First-principles data

a 2-atom Ir cluster on bare monoclinic ZrO2(-111), lowest heaped or upright form by r2SCAN+rVV10 (remark: the heaped form may be barely stable, or a saddle) → shortest Ir-Ir distance within the cluster 2.26 Å, shortest distance to a surface O atom 2.11 Å, net Bader charge on the cluster -0.01 e, net Hirshfeld spin moment on the cluster 2.0 μB, adhesion energy against the free cluster frozen in this shape (positive if bound) 2.54 eV